First-principles data

Si(110), with one H on each top Si atom, reaction Si-H* + AsH3 → Si-AsH2* + H2, 1.25 nm² cell
functional: r2SCAN+rVV10
remark: this method missed its lab check on barriers
activation barrier (from the adsorbed state): 2.07 eV
transition-state energy (relative to the separated reactants): 1.92 eV

amorphous SiO2 dried to 1.4 free OH per nm², with strained Si atoms exposed, reaction BCl3 → BCl2* + Cl*, 1.45 nm² periodic slab model
functional: optB88-vdW//r2SCAN+rVV10
remark: r2SCAN+rVV10 missed its lab check on barriers; one patch of a glass that a learned potential made; the slab has a lower form
activation barrier (from the adsorbed state): 0.30 eV
transition-state energy (relative to the separated reactants): -0.30 eV

clean Ge(100) surface in the p(2×2) buckled-dimer reconstruction, etch step (*Ge)2(*GeCl)GeCl → (*Ge)2GeCl2 + *Ge (Cl moving from its neighbour; once the site has reacted with 1 Cl2), in-plane supercell area: 1.28 nm2
functional: r2SCAN+rVV10
remark: this method missed its lab check on barriers
activation barrier: 1.45 eV

amorphous Si3N4 surface with 4.3 NH2 nm⁻² and 4.3 NH nm⁻², reaction NH2* + Hthd → thd* + NH3 (Hthd = 2,2,6,6-tetramethyl-3,5-heptanedione (enol)), 2.33 nm² periodic slab model
functional: HSE06-D3(BJ)//r2SCAN+rVV10
remark: r2SCAN+rVV10 missed its lab check on barriers; a higher saddle may lie on the way; its edge-sharing tetrahedra may be unusually reactive; one patch of a glass that a learned potential made; the slab has a lower form
activation barrier (from the adsorbed state): 1.02 eV
transition-state energy (relative to the separated reactants): 0.14 eV

clean Ru(0001) surface, reaction Mo(NtBu)2(NMe2)2 → Mo(NtBu)2(NMe2)* + NMe2* (Mo(NtBu)2(NMe2)2 = bis(tert-butylimido)bis(dimethylamido)molybdenum), 1.57 nm² periodic slab model
functional: RPBE//r2SCAN+rVV10
remark: r2SCAN+rVV10 missed its lab check on barriers; a higher saddle may lie on the way; the saddle covers only part of the step; the saddle may be that of another motion
activation barrier (from the adsorbed state): 0.21 eV
transition-state energy (relative to the separated reactants): 0.77 eV
largest barrier from a minimum on the path itself: -0.15 eV

amorphous HfO2 film surface with an areal OH density of 6.7/nm², reaction [C5H7O2]* + Hf(NEtMe)4 → NEtMe* + [C5H7O2]Hf(NEtMe)3* (Hf(NEtMe)4 = tetrakis(ethylmethylamido)hafnium) at a full inhibitor layer of acetylacetone (enol) (bound by Hacac + OH* → C5H7O2* + H2O; 3.3 per nm²), less one molecule per cell,, 1.19 nm² periodic slab model
functional: HSE06-D3(BJ)//r2SCAN+rVV10
remark: not checked against measurements; crowded by its periodic images; from a constrained structure, not a true saddle; one patch of a glass that a learned potential made
activation barrier (from the adsorbed state): 2.41 eV

4H-SiC(0001), with one F on each top Si atom, etch step (*C)3SiF + H(g) → (*C)2SiHF + *C• (H• breaking the Si-C back bond, from the Si side), 0.98 nm² cell
functional: RPBE//r2SCAN+rVV10
remark: r2SCAN+rVV10 missed its lab check on barriers; a higher saddle may lie on the way; a lower path may exist; on the hexagonally stacked one of this polytype's two terraces; semilocal DFT tends to lower or remove radicals' barriers
activation barrier (from the adsorbed state): 1.15 eV
transition-state energy (relative to the separated reactants): 1.18 eV
reverse barrier: 0.03 eV
overall barrier (largest rise from any state to a later one): 1.18 eV

fluorinated wurtzite ZnO (10-10) surface with an F coverage of 11.9 nm⁻², ligand transfer F* + GeCl4 → Cl* + GeFCl3, which hands Cl to a top Zn atom (originally bonded to 4 F and 1 O), in-plane supercell area: 1.34 nm2
functional: r2SCAN+rVV10
remark: this method missed its lab check on barriers; the surface is metastable, as it has a lower form
activation barrier (from the adsorbed state): 0.51 eV
transition-state energy (relative to the separated reactants): -0.06 eV
reverse barrier (from the adsorbed products): 0.91 eV
overall barrier (largest rise from any state to a later one, desorption included): 0.51 eV

clean TiN(100) surface, reaction WF6 → WF6* (between the inhibitors) at a full inhibitor layer of acetylacetone (enol) (bound by Hacac → C5H7O2* + ½ H2; 3.4 per nm²), less one molecule per cell,, 1.78 nm² periodic slab model
functional: r2SCAN+rVV10
remark: not checked against measurements; its electronic state is in doubt; the adsorbed precursor is ionized, so this holds only at about one per cell; the top may be a constrained point on the way into the layer
activation barrier (from the adsorbed state): 0.24 eV

otherwise clean pseudomorphic Si0.5Ge0.5(001)-2×1 on Si (−2.0% in-plane strain), reaction BH* → B* + H* (decomposition of an adsorbed fragment; the group's H moves to a surface Si atom that is two bonds from its site) bridging the two atoms of one dimer (Si and Si), 2.36 nm² simulation cell
functional: HSE06-D3(BJ)//r2SCAN+rVV10
remark: r2SCAN+rVV10 missed its lab check on barriers; one random arrangement of the alloy
activation barrier: 1.78 eV
reverse barrier: 1.12 eV

clean W(110) surface, reaction WCl5 → WCl4* + Cl* at a full inhibitor layer of acetic acid (bound by AcOH → C2H3O2* + ½ H2; 7.4 per nm²), 1.48 nm² periodic slab model
functional: rev-vdW-DF2//r2SCAN+rVV10
remark: not checked against measurements; from a constrained structure, not a true saddle; the adsorbed precursor is ionized, so this holds only at about one per cell
activation barrier (from the adsorbed state): 5.41 eV

clean Mo(110) surface, reaction HfCp(OMe)3 → C8H13HfO3* + H* (by C-H scission; HfCp(OMe)3 = (cyclopentadienyl)trimethoxohafnium), 1.12 nm² periodic slab model
functional: RPBE//r2SCAN+rVV10
remark: r2SCAN+rVV10 missed its lab check on barriers
activation barrier (from the adsorbed state): 1.02 eV
transition-state energy (relative to the separated reactants): 0.63 eV

amorphous Ta2O5 with 4.7 OH per nm², reaction C5H7O2* + H2O → Hacac + OH* at a full inhibitor layer of acetylacetone (enol) (bound by Hacac + OH* → C5H7O2* + H2O; 3.1 per nm²), 1.27 nm² cell
functional: rev-vdW-DF2//r2SCAN+rVV10
remark: r2SCAN+rVV10 missed its lab check on layers' densities and losses; one patch of a glass that a learned potential made; the slab has a lower form; the top comes before the co-reactant splits
activation barrier (from the adsorbed state): 0.44 eV
transition-state energy (relative to the separated reactants): -0.05 eV

amorphous Al2O3 film surface with an areal OH density of 7.2/nm², reaction O-H* + SiMe3(NMe2) → O-SiMe3* + HNMe2 (SiMe3(NMe2) = (dimethylamino)trimethylsilane), 1.11 nm² periodic slab model
functional: HSE06-D3(BJ)//r2SCAN+rVV10
remark: r2SCAN+rVV10 missed its lab check on barriers; a higher saddle may lie on the way; one patch of a glass that a learned potential made; the saddle may be that of another motion; the slab has a lower form
activation barrier (from the adsorbed state): 0.78 eV
transition-state energy (relative to the separated reactants): -0.37 eV

bare amorphous InGaZnO4, reaction Ta(NMe2)5 → Ta(NMe2)4* + NMe2* (dissociative adsorption), 1.16 nm² simulation cell
functional: HSE06-D3(BJ)//r2SCAN+rVV10
remark: r2SCAN+rVV10 missed its lab check on barriers; one patch of a glass that a learned potential made; other bonds change too
activation barrier (from the adsorbed state): 0.69 eV
transition-state energy (relative to the separated reactants): -2.25 eV
reverse barrier: 1.60 eV
overall barrier (largest rise from any state to a later one): 0.69 eV

clean Ge(001)-2×1, reaction PH3(g) → PH2* + H* (dissociative adsorption; PH2 goes to the Ge atom and H to the Sn atom) at the two atoms of one dimer (bare Ge and bare Sn), 2.56 nm² cell
functional: r2SCAN+rVV10
remark: this method missed its lab check on barriers
activation barrier (from the adsorbed state): 1.10 eV
transition-state energy (relative to the separated reactants): 0.01 eV
reverse barrier: 1.21 eV

amorphous Si2N2O with surface concentrations [NH2] = 1.7 nm⁻², [OH] = 3.4 nm⁻² and [NH] = 3.4 nm⁻², etch step (*NH)2(*O)Si(OH) + H2O(g) → (*NH)(*O)Si(OH)2 + *NH2 (H2O breaking the Si-N back bond), at the silicon atom that originally has 1.62 and 1.66 Å Si-O bonds and 1.70 and 1.73 Å Si-N bonds, losing the 1.73 Å bond, 1.18 nm² per cell
functional: r2SCAN+rVV10
remark: this method missed its lab check on barriers; its edge-sharing tetrahedra may be unusually reactive; one patch of a glass that a learned potential made; one site of one small amorphous model; the surface is metastable, as it has a lower form
activation barrier (from the adsorbed state): 1.48 eV
transition-state energy (relative to the separated reactants): 0.74 eV
reverse barrier: 1.70 eV

clean Co(0001) surface, reaction Mo(MeCp)(CO)2(NO) → C8H6MoNO3* + H* (by C-H scission; Mo(MeCp)(CO)2(NO) = dicarbonyl(methylcyclopentadienyl)(nitrosyl)molybdenum), 0.84 nm² periodic slab model
functional: rev-vdW-DF2//r2SCAN+rVV10
remark: r2SCAN+rVV10 missed its lab check on barriers; other bonds change too
activation barrier (from the adsorbed state): 1.14 eV
transition-state energy (relative to the separated reactants): -1.93 eV

Cl-covered Re(0001) (5.7 Cl atoms per nm² on the terrace), etch step *ReCl3 + *Cl → ReCl4(g) (the Re is an adatom, and takes Cl from the terrace), in-plane supercell area: 1.05 nm2
functional: r2SCAN+rVV10
remark: not checked against measurements
activation barrier: 0.19 eV
reverse barrier (from the adsorbed products): 0.20 eV

Ru(0001) surface covered by disordered RuO2 with 3.8 OH/nm² (Ru native-oxide model), reaction OH* + BuSH → SBu* + H2O (BuSH = butanethiol), 1.57 nm² periodic slab model
functional: r2SCAN+rVV10
remark: this method missed its lab check on barriers; one patch of a glass that a learned potential made
activation barrier (from the adsorbed state): 0.93 eV
transition-state energy (relative to the separated reactants): -0.82 eV

clean, fully strained Si0.75Ge0.25(001)-2×1, lattice-matched in plane to Si (strain −1.0%), reaction GeH4(g) → GeH3* + H* (dissociative adsorption) at the two atoms of one dimer (bare Ge and bare Ge), 2.36 nm² simulation cell
functional: rev-vdW-DF2//r2SCAN+rVV10
remark: r2SCAN+rVV10 missed its lab check on barriers; one random arrangement of the alloy
activation barrier (from the adsorbed state): 0.71 eV
transition-state energy (relative to the separated reactants): 0.36 eV
reverse barrier: 1.76 eV
overall barrier (largest rise from any state to a later one): 0.71 eV

clean Cu(111) surface, reaction Si(nBu)(OH)3 → Si(nBu)(OH)2* + OH* (Si(nBu)(OH)3 = butyltrihydroxysilane), 0.88 nm² periodic slab model
functional: rev-vdW-DF2//r2SCAN+rVV10
remark: r2SCAN+rVV10 missed its lab check on barriers; crowded by its periodic images
activation barrier (from the adsorbed state): 1.36 eV

Cu2O(100) with 5.6×10¹⁴ cm⁻² bridging OH (copper native oxide model), reaction O-H* + SiMe3(NMe2) → O-SiMe3* + HNMe2 (SiMe3(NMe2) = (dimethylamino)trimethylsilane), 1.43 nm² periodic slab model
functional: optB88-vdW//r2SCAN+rVV10
remark: r2SCAN+rVV10 missed its lab check on barriers
activation barrier (from the adsorbed state): 0.76 eV
transition-state energy (relative to the separated reactants): -0.28 eV

hydroxylated monoclinic ZrO2(-111), with 4.5 bridging OH per nm², carrying the product of O-H* + RuCp2 → O-Ru(C5H5)* + CpH, reaction Ru(C5H5)* + H2 → RuH* + CpH, 1.33 nm² periodic slab model
functional: optB88-vdW//r2SCAN+rVV10
remark: not checked against measurements; a lower path may exist; the precursor's own reaction is doubtful
activation barrier (from the adsorbed state): 2.17 eV
transition-state energy (relative to the separated reactants): 2.10 eV